compound	symmetry	functional	result
chalcopyrite silver aluminium diselenide	-	r²SCAN with spin-orbit coupling	CBM spin splitting (r2SCAN) 0.000 meV; r²SCAN conduction-band-edge Rashba constant 0.03 eV Å; valley splitting energy at the top of the valence band with the r2SCAN meta-GGA 0.000 meV
half-Heusler MgLiSb	-	r²SCAN with spin-orbit coupling	CBM spin splitting (r2SCAN) 0.000 meV; valence-band-edge spin splitting calculated with r²SCAN 0.000 meV; r²SCAN valence-band split-off gap Δso 0.638 eV; CBM k-linear spin-splitting strength (r2SCAN+SOC) 0.00 eV Å; valley splitting energy at the top of the valence band with the r2SCAN meta-GGA 0.000 meV
NbNaTe2	R3m, rhombohedral	r²SCAN with spin-orbit coupling	CBM spin splitting (r2SCAN) 6 meV; valence-band-edge spin splitting calculated with r²SCAN 0.000 meV; coefficient of the k-linear term in the valence-band-edge spin splitting calculated with r2SCAN 0.01 eV Å; valley splitting energy at the top of the valence band with the r2SCAN meta-GGA 0.000 meV
KLiTe	P4/nmm	r²SCAN with spin-orbit coupling	CBM spin splitting (r2SCAN) 0.000 meV; valence-band-edge spin splitting calculated with r²SCAN 0.000 meV; r²SCAN valence-band split-off gap Δso 0.755 eV; CBM k-linear spin-splitting strength (r2SCAN+SOC) 0.00 eV Å; coefficient of the k-linear term in the valence-band-edge spin splitting calculated with r2SCAN 0.00 eV Å
LiSbS2	Pmn2_1, orthorhombic	r²SCAN with spin-orbit coupling	CBM spin splitting (r2SCAN) 39 meV; valence-band-edge spin splitting calculated with r²SCAN 0.000 meV; valley splitting energy at the top of the valence band with the r2SCAN meta-GGA 0.000 meV